Computed values

crystal, case, theory, remark, "Ea(from adsorbed state, 250 °C) in the Arrhenius rate law [eV]", log10(ν / s⁻¹) of the reaction out of the adsorbed state at 250 °C, log10 of the forward rate constant from the adsorbed state (s⁻¹) at 250 °C, "log kb (base 10, backward reaction, s⁻¹) at 250 °C", lg of the reactive collision probability at the surface at 250 °C
"methylated a-SiO2 slab modeling SiOCH, bearing 2.8 Si-CH3 groups and 1.4 OH groups per nm²", "reaction [C4H10O3P]* + Ru(chd)(CO)3 → [C4H10O3P]Ru(chd)(CO)2* + CO (Ru(chd)(CO)3 = tricarbonyl(1,3-cyclohexadiene)ruthenium) at a full inhibitor layer of butylphosphonic acid (bound by BuPO3H2 + OH* → PC4H10O3* + H2O; 0.7 per nm²), 1.45 nm² cell, gas at 10 Pa", transition-state theory on r2SCAN+rVV10, not checked against measurements; an unconfirmed saddle; one patch of a glass that a learned potential made; the slab may have a lower form; with estimated vibrations, 2.54, 11.5, -12.9, 2.3, -25.5
Cl-passivated Si(100)-2×1 with each dimer atom bonded to one Cl, "reaction Cl* + Ge2H6 → H* + GeH2(GeH3)Cl, 1.18 nm² cell, gas at 10 Pa", transition-state theory on r2SCAN+rVV10, this method missed its lab check on sticking probabilities, 1.55, 11.4, -3.5, 1.5, -17.5